compound & symmetry & system & functional & remark & result \\
\hline
HCl adsorbed on Ru(0001), with a quarter layer of O in hcp hollows (2×2) & - & coverage 0.99 per nm², intact & r2SCAN+rVV10 & at best metastable, as a reacted form is lower in r2SCAN+rVV10 & deformation energy of the surface 0.05 eV; adsorbate contribution to the deformation energy 0.02 eV; interaction energy of the deformed adsorbate and surface -0.81 eV; Ec^nl contribution to E_ads -0.22 eV; ΔE_ZPE on adsorption 0.05 eV; highest harmonic vibrational frequency of the adsorbate 2489 1/cm \\
additional N atom in a-Ru50Ta50 & - & mean over cells, without zero-point energy & r2SCAN & not checked against measurements; a learned potential made the glass & solution energy E_sol at the lowest-energy site (per atom, referenced to N2 gas) -2.02 eV \\
4H-silicon carbide & - & V(C)-V(Si) pair, on the hexagonal site of C and the quasi-cubic site of Si, net spin 0 μB at charge -2 and 1 μB at charge -3 & r2SCAN & one charge would lose its carrier to a band; this method missed its lab check & (-2/-3) defect level above the top of the valence band 2.65 eV; (-2/-3) defect level below the bottom of the conduction band -0.05 eV \\
I41/amd TiO2 (anatase) as a freestanding (001) slab 5 cation layers thick & - & bare & r2SCAN+rVV10 & not checked against measurements & cation Bader charge averaged over cation layer 1 on both sides (layer 1 = outermost) 2.28 e; cation Bader charge averaged over cation layer 2 on both sides (layer 1 = outermost) 2.36 e; cation Bader charge averaged over cation layer 3 on both sides (layer 1 = outermost) 2.37 e \\
interstitial Ba in organosilicate glass (SiCOH) with CH2 making up a quarter of the inter-silicon bridges & - & charge 0, mean over cells' lowest sites & HSE06 on r2SCAN geometries & not checked against measurements; the glass is a bond-switching model & solution energy (atomic Ba reference) -1.71 eV \\
Pca2₁ HfO2 with Lu on 12.5% and Ta on 12.5% of the cation sites & - & stress-free, one quasi-random Hf24Lu4Ta4O64 cell, uniform polarization reversal with oxygen crossing the cation planes, through Pbcm & LDA & the same calculation in r2SCAN+rVV10 missed its lab check; real films switch at far lower fields & intrinsic coercive field for forward switching, from the steepest slope of the energy path 18.8 MV/cm; ideal coercive field from the steepest point of the switching energy profile, backward 19.7 MV/cm \\
ZnO (zinc oxide) & - & Fe(Zn), charge +1, spin 5/2, about C3v symmetry, nucleus: O with 1 Fe at 1.90 Å and 3 Zn at 2.03 Å, 1.9 Å from the atom with the most spin, mean of 4 alike & r2SCAN on HSE06 geometries & - & ¹⁷O CQ -0.17 MHz; Voronoi spin population of the atom 0.193 electrons \\
an isolated pair of neutral Y and Re atoms & - & lowest electronic state found, spin-unrestricted & scalar-relativistic MP2 & unlike r2SCAN's & number of spin-up minus spin-down electrons with the atoms 1.8 Å apart 0.00; number of spin-up minus spin-down electrons with the atoms 2.2 Å apart 0.00 \\
HfO2(-111) (monoclinic, hydroxylated, 2.3 terminal OH + 2.3 bridging OH + 2.3 H2O per nm²) & - & C atom (in CHO2; bonded to H and 2 O) of reacted HCOOH (split into CHO2 (on Hf) and H (on O)), coverage 0.76 per nm² & PBEsol ΔSCF on r2SCAN+rVV10 geometries & its lab check passed, but had no case like this; other products may be lower; less sure, as electrons probably drifted into a level that the hole pulls down & C 1s XPS binding energy referred to the vacuum level of the surface before adsorption and calibrated to a single measured peak 293.34 eV \\
elementary step TiF4(ads) + Al(ads) → TiF3(ads) + AlF(ads) on the Al-terminated (110) surface of Al3Ti & - & - & r2SCAN+rVV10//rev-vdW-DF2 & this method puts whole depositions too far uphill; may include the slab's own magnetism & ΔE_rxn (species adsorbed separately) 0.44 eV \\
TaC (tantalum carbide) & Fm-3m & interstitial H diffusion, at the highest saddle for diffusion in three dimensions, H next to 1 C and 3 Ta & r2SCAN & - & Bader charge on H -0.30 e; QTAIM atomic basin volume of H 2.8 Å3 \\
gas-phase ion-pair formation e⁻ + EtNH2 → CH2NH2⁺ + CH3⁻ + e⁻ & - & parent molecule: ethylamine & CCSD(T)//ωB97X-D3(BJ) & not checked against measurements & thermochemical threshold at 0 K 9.65 eV \\
amorphous multicomponent oxide with In, Ga and Zn cations in a mole ratio of 2:1:2 & - & O atom (bonded to 3 In and 1 Ga; 3.28 Å from the defect) at an O vacancy holding one H (charge +1; as H on metal; the missing O was bonded to 1 In, 1 Ga and 2 Zn; nearest metals Zn at 2.0 Å, Zn at 2.0 Å, Ga at 2.2 Å, In at 2.9 Å and Zn at 3.1 Å) & r2SCAN & not checked against measurements; a learned potential made the glass; includes a lasting rearrangement of the glass; without the cell's charged background, about 0.2 eV higher per unit of positive charge; with the core hole its sign may differ & initial-state contribution to the O 1s binding energy shift from the average over O atoms in the defect-free film 0.10 eV; O 1s BE shift (initial state only, same atom, defective minus pristine) 0.24 eV \\
InGaZnO4 in the amorphous phase & - & O atom (bonded to 2 In, 1 Ga and 1 Zn; 2.58 Å from the defect) at an O vacancy (charge +2; the missing O was bonded to 1 In, 2 Ga and 1 Zn; nearest metals Ga at 2.3 Å, In at 2.4 Å, Ga at 2.5 Å, Ga at 2.8 Å and Zn at 2.9 Å) & HSE06 on r2SCAN geometries & such values missed their lab check; a learned potential made the glass & ¹⁷O quadrupolar coupling constant C_Q 5.21 MHz \\
Sb substituting for Si at the coincidence interface of Si-terminated CoSi2(111) with Ru(0001) & - & substituting for Si 1.0 Å from the interface plane, one solute atom per 0.86 nm², matched at 7:13 surface cells, rotated by 5.2°, Ru strained by 2% and 2% & r2SCAN & not checked against measurements; an idealized interface, with no sites tried inside the Ru & segregation energy relative to a substitutional site in bulk CoSi2 (negative = favorable segregation) 0.22 eV \\
H-covered Ge(111) & - & band of the Ge-H stretch of GeH bonded to three Ge (one mode per cell) at the reacting site before the step AsH3(g) + H* → AsH2* + H2(g) (at a surface Ge atom), 1.2 nm² cell & PBEsol & - & harmonic vibrational wavenumber ν̃ 1984 1/cm \\
tetragonal dimolybdenum nitride & - & - & r2SCAN + spin-orbit coupling & not checked against measurements; the lattice has imaginary phonons at 295 K in one or more functionals & spin-summed Fermi surface area 37.1 Å⁻²; average carrier speed at the Fermi level 4.53 ×10⁵ m/s; Fermi-level DOS per atom 0.672 states/(eV atom) \\
bare Cu(111) surface & - & reaction HfCpCl3 → HfCl3* + C5H5* (HfCpCl3 = trichloro(cyclopentadienyl)hafnium), 0.88 nm² cell & r2SCAN+rVV10 & not checked against measurements & ΔEr for forming the adsorbed products from the non-interacting reactants -1.06 eV \\
the reaction Rh(cod)(Cp)* → Rh(cyclo[CH2CH2CHCHCH2CHCHCH])(Cp)* + H* on Rh(211) & - & cod: 1,5-cyclooctadiene & harmonic transition-state theory on RPBE//rev-vdW-DF2 & - & log10 kb (s⁻¹ per site, unit coverages) at 300 °C -3.9; log10 of the reaction probability per gas-surface collision at 300 °C -10.5 \\
Hf-doped anatase TiO2 (1 Hf replacing Ti per 8 f.u.) & - & (001) film at 0% biaxial strain, space group P-42m, the ideal anatase cell's axes a ≤ b, single domain at 0 K and fixed strain & LDA & the same calculation in r2SCAN+rVV10 missed its lab check & ΔD/(ε0 ΔE) normal to the film between E = ±1 MV/cm 24.6; P(1 MV/cm) − P(0) along the film normal 2.09 μC/cm²; ESD (1 MV/cm, field normal to film) 1.04 J/cm³ \\
In2Hg2Sr & I4/mmm & r2SCAN structure & r2SCAN + Boltzmann transport with a constant mean free path & this method missed its lab check; a component's sign depends on the scattering that is assumed & ordinary Hall coefficient R0 at 295 K in a weak field parallel to a (negative for electron-like carriers) 2.41 ×10⁻¹⁰ m³/C; normal Hall coefficient at 295 K in a weak magnetic field parallel to c (negative for n-type conduction) 0.991 ×10⁻¹⁰ m³/C; directionally averaged low-field Hall coefficient R0 at T = 295 K 1.94 ×10⁻¹⁰ m³/C \\
amorphous In-Ga-Zn oxide (In:Ga:Zn = 1:2:1) & - & Zn atom (neighbours O at 1.94, 1.97, 2.00, 2.17 and 2.35 Å; nearest metal Zn at 2.89 Å; 2.35 Å from the defect) at interstitial H (charge 0; as unbonded H; nearest metals Zn at 2.3 Å, Ga at 2.5 Å, Zn at 2.7 Å, Ga at 2.7 Å and In at 2.7 Å) & r2SCAN & a learned potential made the glass; the isotropic part lacks core polarization; this form is never the stable one in HSE06 & A_iso(⁶⁷Zn) -19.7 MHz; smallest-magnitude principal value of the ⁶⁷Zn hyperfine tensor -19.0 MHz; ⁶⁷Zn hyperfine coupling Ayy (intermediate-magnitude principal value) -19.5 MHz; ⁶⁷Zn hyperfine principal value (largest in magnitude) -20.7 MHz \\
clean (001) face of TiSi2 in the C54 structure & - & C atom (bonded to 3 H and N; one of 4 alike) of intact adsorbed SiMe2(NMe2)2, coverage 0.64 per nm² & RPBE ΔSCF on r2SCAN+rVV10 geometries & its lab check passed, but had no case like this; the thin slab distorts; the surface is metastable, as it has a lower form & BE(C 1s) relative to the Fermi edge with single-line experimental calibration 286.22 eV \\
tetragonal P42/nmc HfO2 with Sn substituting 6.25% of the cations & - & stress-free, one quasi-random Hf30Sn2O64 cell & r2SCAN+rVV10 & this method missed its lab check; linear only in small fields; functionals disagree widely & mean static dielectric constant at fixed strain 93.9; lowest principal static κ at fixed strain 17.4; median principal value of the static relative permittivity tensor, constant strain 86.3; maximum principal static dielectric constant, strain-clamped 177.9 \\
ZrO2 + 6.25 at.% Ge (cation basis), orthorhombic Pbca, antipolar & - & clamped to the polar phase's (111) plane at -3% biaxial strain, in its own lowest orientation, one quasi-random Zr30Ge2O64 cell & r2SCAN+rVV10 & not checked against measurements & calculated bandgap (counting any defect levels) 3.96 eV \\
amorphous Ga-Zn oxide (Ga:Zn = 1:5) & - & O vacancy holding one H (charge 0; as H on metal; the missing O was bonded to 1 Ga and 3 Zn; nearest metals Ga at 1.7 Å, Zn at 2.1 Å, Zn at 2.1 Å, Zn at 2.5 Å and Ga at 3.2 Å) & LAK on r2SCAN geometries & not checked against measurements; a learned potential made the glass; this form is never the stable one in HSE06 & rms EPR linewidth ΔB_rms (whole pattern, In, Ga and H hyperfine structure) 90.0 mT; overall ESR hyperfine broadening from In, Ga and H nuclei (standard deviation σ, single dominant nucleus excluded) 1.1 mT; fractional spin participation ratio in a supercell of approximately 150 atoms 0.039 \\
substrate-free film of 16 cation layers cut parallel to (11-20) from a wurtzite-type GaN crystal (P63mc) & - & bare & one-shot HSE06 on r2SCAN+rVV10 orbitals and geometries & not checked against measurements & surface energy per unit area (mean of both faces) 1.87 J m⁻²; E − E_bulk(wurtzite, P63mc) 209.1 meV per cation \\
α-cristobalite SiO2(101) surface with 4.9 single silanol groups per nm² & - & Ru atom (in C8H8O2Ru; bonded to 6 C, and to O of the surface) of the adsorbed product of the step Ru(chd)(CO)3 → Ru(chd)(CO)2* + CO (chd = 1,3-cyclohexadiene), coverage 0.61 per nm² & r2SCAN+rVV10 & the product may have lower forms & shortest Ru–C bond 1.86 Å; distance from Ru to its farthest bonded C neighbor 2.25 Å; bond length between adsorbate Ru and surface O 2.33 Å; height z (z = 0 at the top heavy atom of the adsorbate-free surface) 1.6 Å \\
gas-phase bond fission of HONO yielding NO2 + H & - & parent molecule: nitrous acid & CCSD(T)//ωB97X-D3(BJ) & not checked against measurements & bond dissociation energy (BDE) at 0 K 3.34 eV \\
gas-phase dissociative ionization e⁻ + SiCl2(OiPr) → SiCl(OiPr)⁺ + Cl + 2 e⁻ & - & - & PBE0-D3(BJ)//ωB97X-D3(BJ) & not checked against measurements & thermochemical threshold at 0 K 11.58 eV \\
Ir grown pseudomorphically on Mg(0001) & - & - & RPBE & the same calculation in r2SCAN+rVV10 missed its lab check on wetting & differential formation energy per atom of monolayer 1, unstrained bulk metal reference (wetting if negative) 1.24 eV; formation energy per atom of monolayer 2 relative to the unstrained bulk metal 1.06 eV; formation energy per atom of monolayer 3 relative to the unstrained bulk metal 0.56 eV; areal energy cost of depositing the first monolayer from the bulk metal (negative if favorable) 2.20 J m⁻²; mean adatom binding energy in the first ML, gas-phase atom reference (positive = bound) 5.29 eV; subsurface burial energy of the first monolayer, per atom (negative if burial is favored) -1.25 eV \\
hydroxylated bixbyite In2O3(111), with 3.4 bridging OH per nm² & - & reaction O-ZnEt* + H2O → O-Zn(OH)* + C2H6 (co-reactant's ligand exchange; following O-H* + ZnEt2 → O-ZnEt* + C2H6; the grafted Zn is bonded to one O and one OH of the surface), 1.78 nm² cell & transition-state theory on HSE06-D3(BJ)//r2SCAN+rVV10 & r2SCAN+rVV10 missed its lab check on barriers & decadic logarithm of the rate per available site in 1/s, from the gas phase over the barrier, at 1 Torr and 200 °C -1.8; decadic logarithm of the rate per available site in 1/s, from the gas phase over the barrier, at 1 Torr and 300 °C -1.2; decadic logarithm of the rate per available site in 1/s, from the gas phase over the barrier, at 1 Torr and 400 °C -0.7; base-10 logarithm of the rate constant (s⁻¹) at 100 °C, with the adsorbed state as the initial state -4.0; base-10 logarithm of the rate constant (s⁻¹) at 200 °C, with the adsorbed state as the initial state -0.4; base-10 logarithm of the rate constant (s⁻¹) at 300 °C, with the adsorbed state as the initial state 1.9 \\